| Formula | Case | Method | Remark | Result |
|---|---|---|---|---|
| melt-quenched amorphous InGaZnO4 (quench rate 3 K/ps) | O atom (bonded to 1 In, 1 Ga and 1 Zn; 3.40 Å from the defect) at an O vacancy holding one H (charge +1; as H on metal; the missing O was bonded to 1 Ga and 2 Zn; nearest metals Ga at 1.5 Å, Zn at 2.0 Å, Zn at 2.6 Å, Ga at 2.9 Å and Ga at 2.9 Å) | LAK on r²SCAN geometries | such values missed their lab check; a learned potential made the glass; includes a lasting rearrangement of the glass | ¹⁷O NMR quadrupolar coupling parameter C_Q -4.50 MHz |
| amorphous SiO2 with 4.1 OH per nm² | band of the rock of CH3 bonded to Si (the highest in wavenumber of 3 such; 2 modes per cell) at the reacting site after the step O-H* + O-SiMe2(NMe2)* → (O)2SiMe2* + HNMe2 (earlier: SiMe2(NMe2)2 binds at O-H and loses NMe2 as HNMe2), 1.5 nm² cell | rev-vdW-DF2 | such values missed their lab check in r2SCAN+rVV10; one small patch, and a learned potential made the glass; the product may have lower forms | intensity-weighted harmonic frequency ΣI_iω_i/ΣI_i 850 cm^-1 |